{"compound": "bare W(110) slab", "system": "MoOF4 adsorbed on a full inhibitor layer of butanethiol (bound by BuSH → C4H9* + S* + ½ H2; 2.7 per nm²), less one molecule per cell,, 1.48 nm² cell", "method": "rev-vdW-DF2//r2SCAN+rVV10", "remark": "not checked against measurements", "ΔE_ads for the molecularly adsorbed state (negative = stable) [eV]": -3.45}